Simulation summary

orthorhombic Pt₂Nb (Immm), (100) face, film thickness 7.0 Å by HSE03+SOC → calculated band gap 0.00 eV
orthorhombic AlSiP₃ (Pnma), (100) face, film thickness 11.7 Å by HSEsol (remark: doubtful: the cells may differ in a second way, such as a distortion that only some of them made, so their differences needn't come from the stated change) → calculated band gap 0.65 eV
monoclinic CuSO₄ (P2₁/m), two-dimensional (2D) nanosheet, N = 3 layers by PBEsol+D3 (remark: not the ground state) → calculated band gap 0.00 eV
monoclinic Bi₃SbS₈ (Cm) by LDA → calculated band gap 0.97 eV
IrYb, (110)-oriented film, ~12 Å thick, outermost Ir replaced by Pd by HSE06 → calculated band gap 0.00 eV
CaScZnGa (F-43m), (110) surface, 7.3 Å film by HSE06 → calculated band gap 0.00 eV
hexagonal VCsI₃ (P6₃/mmc) by HSE06 (remark: not the ground state) → calculated band gap 3.41 eV
rhombohedral Ge₂HfTiO₆ (R3m) by HSE06 → calculated band gap 3.50 eV
tetragonal MoW (P4/nmm) by r²SCAN → calculated band gap 0.00 eV
monoclinic Ta₂Ti₂C₃ (C2/m) by r²SCAN → calculated band gap 0.00 eV
orthorhombic SnHgCu₂Se₄ (Amm2) by v2-sregTM → calculated band gap 0.00 eV; vs observed: SnHgCu2Se4 (stannite, I-42m): band gap 0.17 eV (300 K, direct)
CuGePS (R3m), (11-20) surface, 9.3 Å film by PBEsol (remark: doubtful: the gap is so narrow that the bands may be crossed or inverted) → calculated band gap 0.14 eV
InSbSe2 (R-3m), (11-20) surface, 6.2 Å film by HSEsol → calculated band gap 0.00 eV
tetragonal NiPd₄Mg₅ (P4/mmm) by HISS → calculated band gap 0.00 eV
tetragonal PtPdGe (I4̄m2) by rVV10 → calculated band gap 0.00 eV
orthorhombic CaO₂ (Immm), (001) face, film thickness 13.7 Å by HSEsol → calculated band gap 3.93 eV